DFT results

dielectric-dependent r²SCAN hybrid on r²SCAN geometries run on SiC [F-43m], Sn substituting for Si at the C core of the Lomer edge dislocation, Burgers vector 1/2⟨110⟩, line along ⟨110⟩, glide plane (001), core structure: 5/7 ring, one defect per 12.3 Å of line (remark: the same calculation in r2SCAN missed its lab check in Si; the crystal between the cell's cores is strongly sheared) finished: defect–dislocation binding energy for q = 0, positive for attraction = 2.00 eV